First-principles data

CuAgHgSiS4 (space group Pc) / r2SCANh / calculated band gap Eg 1.5 eV
Pt2Sn5 (space group R-3m, no. 166), (10-11) surface plane, 3.9 Å thick layer / HSE06 / calculated band gap Eg 0.0 eV
Pd (space group R-3m), (0001) surface, 4.5 Å film / HSEsol / calculated band gap Eg 0.0 eV; vs observed: bulk Pd (Fm-3m): band gap = 0 eV (a metal, no gap)
Ga4Se3S (space group Cm), sheet, 2 layers / r2SCAN+D4 / calculated band gap Eg 2.1 eV
Zn2Hg2SSe3 (space group Cm, no. 8) / r²SCAN / calculated band gap Eg 0.2 eV
ScTeI (space group P3m1), sheet, 2 layers / r2SCAN+D3(BJ) / calculated band gap Eg 0.9 eV
Ca2MgPt2 (space group Immm, no. 71), (100) surface plane, 4.3 Å thick layer / HSEsol / calculated band gap Eg 0.0 eV
MgSc4Al5 (space group P4/mmm, no. 123), (101) surface plane, 9.3 Å thick layer / SOGGA / calculated band gap Eg 0.0 eV